DFT results

amorphous SiO2 bearing 4.1 silicon-bound CH3 groups per square nanometer, reacted GaMe3 (split into C2H6Ga (on O) and CH3 (on Si)), areal coverage of 0.69 per square nanometer | r2SCAN on r2SCAN+rVV10 geometries (remark: one small patch, and a learned potential made the glass; other products may be lower) | adsorbate-induced vacuum level shift relative to the adsorbate-free surface -0.28 eV
bare, unpassivated (0001) surface of the α polymorph of Al2O3, intact adsorbed Ru(EtCp)2, areal coverage of 0.73 per square nanometer | r2SCAN on r2SCAN+rVV10 geometries | adsorbate-induced vacuum level shift relative to the adsorbate-free surface -1.10 eV
OH-terminated amorphous HfO2 (6.7 OH nm⁻²), intact adsorbed iPrOH, areal coverage of 0.84 per square nanometer | r2SCAN on r2SCAN+rVV10 geometries (remark: one small patch, and a learned potential made the glass) | adsorbate-induced vacuum level shift relative to the adsorbate-free surface -0.17 eV
adsorbate-free Si(100) with buckled Si-Si dimers in a p(2×2) arrangement, reacted SiF4 (split into F3Si (on Si) and F (on Si)), areal coverage of 0.85 per square nanometer | r2SCAN on r2SCAN+rVV10 geometries (remark: other products may be lower) | adsorbate-induced vacuum level shift relative to the adsorbate-free surface 0.43 eV
β-Si3N4 (0001) with surface densities of 6.0 nm⁻² for NH2 and 6.0 nm⁻² for NH, intact adsorbed NH, areal coverage of 0.67 per square nanometer | r2SCAN on r2SCAN+rVV10 geometries (remark: at best metastable, as a reacted form is lower) | adsorbate-induced vacuum level shift relative to the adsorbate-free surface 0.17 eV